Calculated properties

TlGeI₃ (Pnma) / r2SCAN+rVV10 / electron effective mass m* 0.36 m₀
CsRbCu2ZrSe4 (P2) / r2SCAN+rVV10 / electron effective mass m* 0.66 m₀
Sr₄AlMoO₈ (Cmmm) / r2SCAN+U / electron effective mass m* 1.30 m₀
MgHfF6 (Fm-3m) / r2SCAN / electron effective mass m* 1.60 m₀
TaCl4F (I-4) / r2SCAN+rVV10 / electron effective mass m* 4.00 m₀
AuP (Imma) / r2SCAN / electron effective mass m* 0.23 m₀
Ba₂MgMoO₆ (Fm3̄m) / r2SCAN / electron effective mass m* 1.20 m₀
C₁₃H₁₀NO₂P (C2) / r2SCAN+rVV10 / electron effective mass m* 8.80 m₀
Bi₂OSe₂ (Ibam) / r2SCAN / electron effective mass m* 0.33 m₀
MgMn₂S₄ (Imma) / r2SCAN / electron effective mass m* 0.83 m₀
BiO2 (Pnna) / r2SCAN / electron effective mass m* 1.10 m₀
Al₈SiO₁₄ (Pmc2₁) / r2SCAN / electron effective mass m* 0.61 m₀